Simulation summary

[DD-PBE0 on HSE06 geometries] wurtzite AlN in P63mc, Ta on Al's site, charge -1, spin 3/2, about Cs symmetry, nucleus: Al with 4 N at 1.85 to 1.91 Å, 5.25 Å from the atom with the most spin (remark: sensitive to the k-mesh; the sign means little, as η is near 1): ²⁷Al quadrupolar coupling constant = 2.76 MHz
[r2SCAN on HSE06 geometries] alpha-Al2O3 in R-3c, Cr on Al's site, charge +2, spin 1/2, about C1 symmetry, nucleus: Al with 6 O at 1.82 to 2.05 Å, 2.84 Å from the atom with the most spin (remark: the sign means little, as η is near 1): ²⁷Al quadrupolar coupling constant = 2.64 MHz